{"formula": "rhombohedral LaAlO3", "case": "complex formed by hydrogen in an interstitial position and a calcium atom occupying a lanthanum lattice site, charge-state-specific ground-state geometry", "xc": "HSE06", "remark": "rough, as the host's stress is far from linear; the pair may not be bound; it may have changed its form; not checked against measurements", "transition level above the valence band top at -1% strain under uniaxial stress along [100] in the most favourable orientation (0/-2) [eV]": 4.499, "transition level above the valence band top at +1% strain under uniaxial stress along [100] in the most favourable orientation (0/-2) [eV]": 4.510}